[r2SCAN ΔSCF] a-InGaZnO₄ obtained at a quenching rate of 3 K ps⁻¹, O atom (of a hydroxyl; neighbours In at 2.11 Å (which has 6 O), In at 2.14 Å (6 O); H at 0.980 Å; 0.98 Å from the defect) at interstitial H (charge +1; as a hydroxyl; nearest metals In at 2.6 Å, Zn at 2.6 Å, In at 2.6 Å, Ga at 2.7 Å and Zn at 2.9 Å) (remark: a learned potential made the glass; includes a lasting rearrangement of the glass; without the cell's charged background, about 0.2 eV higher per unit of positive charge): O 1s XPS binding energy shift vs. the mean over O atoms in the defect-free film = 1.05 eV
[G0W0 from r2SCAN + r2SCAN relaxation energies] cubic Y2O3 (Ia-3), Li on Y's site, on the 8a site with 6 O neighbours at a mean 2.28 Å (remark: the host's gap may be too narrow; the carriers probably lie mostly on the host's atoms; not converged with the cell's size; not checked against measurements): (2+/+) level relative to the valence band maximum = 1.42 eV
[PBE0-D3(BJ)] gas-phase reaction SnEt2 → SnHEt + C2H4 (remark: not checked against measurements): enthalpy change of the reaction at 298 K = 121.7 kJ/mol, entropy of reaction, ΔS_rxn (T = 298 K, P = 1 bar) = 152 J/(mol K)
[transition-state theory on HSE06-D3(BJ)//r2SCAN+rVV10] a-HfO₂ (6.7 OH/nm²), H2O adsorbed on a full inhibitor layer of hexanethiol (bound by HexSH + OH* → C6H13S* + H2O; 4.2 per nm²), 1.19 nm² surface unit cell, gas-phase pressure of 10 Pa (remark: r2SCAN+rVV10 missed its lab check on layers' densities and losses; one patch of a glass that a learned potential made): log10 of the fractional coverage of physisorbed or chemisorbed intact molecules in equilibrium with the gas at 250 °C, not counting reactions = -6.4